DFT results

Calculations on RuO4 adsorbed on a full inhibitor layer of butyl(dimethylamino)dimethylsilane (bound by SiMe2(nBu)(NMe2) + H* → SiC6H15* + C2H7N; 2.1 per nm²), less one molecule per cell, on amorphous SiO2 with 4.1×10¹⁴ OH/cm² (surface cell area 1.45 nm²) with r²SCAN+rVV10 (remark: one patch of a glass that a learned potential made; the slab has a lower form) yield a shortest distance from the molecule's Ru to the surface's O of 3.22 angstrom, a vertical distance of the precursor's Ru above the undisturbed layer's highest heavy atom of -3.0 angstrom and a net Bader charge of the adsorbed molecule of -0.03 e.